Within ωB97X-D3(BJ), gaseous TeBr(NH2)⁺ (doublet, cation of: amidobromotellurium) is found to have a zero-point energy correction of 0.695 eV, a lowest vibrational frequency in the harmonic approximation of 151 1/cm and a highest normal-mode frequency (harmonic) of 3681 1/cm.
Within ωB97X-D3(BJ), gaseous NiO2⁺ (doublet, cation of: nickel dioxide) is found to have a zero-point energy correction of 0.074 eV.
gaseous Se(NH2)(NEtMe)⁺ (doublet, cation of: amido(ethylmethylamido)selenium) was studied in ωB97X-D3(BJ) (remark: the ion is at best metastable), where its zero-point energy correction equals 3.755 eV.
Within ωB97X-D3(BJ), gaseous Bi(SH)2⁺ (singlet, cation of: bis(sulfanyl)bismuth) is found to have a zero-point energy correction of 0.532 eV, a lowest vibrational frequency in the harmonic approximation of 120 1/cm and a highest normal-mode frequency (harmonic) of 2728 1/cm.
gaseous CoH2F⁻ (quartet, anion of: fluorodihydridocobalt) was studied in ωB97X-D3(BJ) (remark: a structure keeps a stray imaginary mode), where its zero-point energy correction equals 0.265 eV.
gaseous Htfac⁺ (doublet, rearranged, cation of: trifluoroacetylacetone (enol)) was studied in ωB97X-D3(BJ), where its zero-point energy correction equals 2.700 eV.
gaseous (SiH3)2O⁺ (doublet, cation of: disiloxane) was studied in ωB97X-D3(BJ), where its zero-point energy correction equals 1.390 eV.
gaseous CH2(SiCl3)2⁻ (doublet, anion of: bis(trichlorosilyl)methane) was studied in ωB97X-D3(BJ), where its zero-point energy correction equals 1.031 eV.
Within ωB97X-D3(BJ), gaseous GaMe2⁺ (singlet, cation of: dimethylgallium) is found to have a zero-point energy correction of 1.965 eV.
gaseous Ru(EtCp)2⁺ (doublet, cation of: bis(ethylcyclopentadienyl)ruthenium) was studied in ωB97X-D3(BJ), where its zero-point energy correction equals 7.763 eV.
gaseous W(OMe)3⁻ (triplet, anion of: trimethoxotungsten) was studied in ωB97X-D3(BJ), where its zero-point energy correction equals 3.343 eV.
Within ωB97X-D3(BJ), gaseous In(NCO) (name: (isocyanato)indium) is found to have a zero-point energy correction of 0.339 eV.
Within ωB97X-D3(BJ), gaseous nPrOH⁺ (doublet, cation of: 1-propanol) is found to have a zero-point energy correction of 2.902 eV.
gaseous Rh(CO)(CNMe)⁻ (singlet, anion of: carbonyl(methyl isocyanide)rhodium) was studied in ωB97X-D3(BJ), where its zero-point energy correction equals 1.483 eV.
gaseous SiCl3(acac) (name: (acetylacetonato)trichlorosilane) was studied in ωB97X-D3(BJ), where its zero-point energy correction equals 3.281 eV.
gaseous TaF4(NHtBu) (name: (tert-butylamido)tetrafluorotantalum) was studied in ωB97X-D3(BJ), where its zero-point energy correction equals 4.026 eV.
gaseous MoCpF (name: (cyclopentadienyl)fluoromolybdenum) was studied in ωB97X-D3(BJ), where its zero-point energy correction equals 2.332 eV.
Within ωB97X-D3(BJ), gaseous ZrOF⁻ (singlet, anion of: fluorooxozirconium) is found to have a zero-point energy correction of 0.106 eV.
gaseous Sr(OH)⁻ (singlet, anion of: hydroxostrontium) was studied in ωB97X-D3(BJ), where its zero-point energy correction equals 0.309 eV.
gaseous RuOI2⁺ (doublet, cation of: diiodooxoruthenium) was studied in ωB97X-D3(BJ), where its zero-point energy correction equals 0.128 eV.
gaseous PO2⁻ (singlet, anion of: phosphorus dioxide) was studied in ωB97X-D3(BJ), where its zero-point energy correction equals 0.175 eV.
gaseous Si(NC4H8) (name: (pyrrolidino)silicon) was studied in ωB97X-D3(BJ), where its zero-point energy correction equals 3.287 eV.
gaseous Ta(CH2Ph)Cl4⁻ (doublet, anion of: (benzyl)tetrachlorotantalum) was studied in ωB97X-D3(BJ), where its zero-point energy correction equals 3.359 eV.
gaseous SiCl3(SH)⁺ (doublet, cation of: trichloro(sulfanyl)silane) was studied in ωB97X-D3(BJ), where its zero-point energy correction equals 0.409 eV, its lowest vibrational frequency in the harmonic approximation equals 29 1/cm and its highest normal-mode frequency (harmonic) equals 2679 1/cm.